At the r²SCAN+rVV10 level, initially bare rutile TiO2(110), after replacing 1.7 O per nm² by 2 Cl each (1.15 nm² cell) (remark: a rebuilt layer, which a real surface needn't reach; from a provisional projection; sensitive to the slab's thickness) shows a mean Cl-Ti ICOHP for added Cl bonded to 1 Ti of -5.04 eV and a mean chlorine–titanium bond order (ICOBI) for added chlorine bound to 1 Ti of 1.08.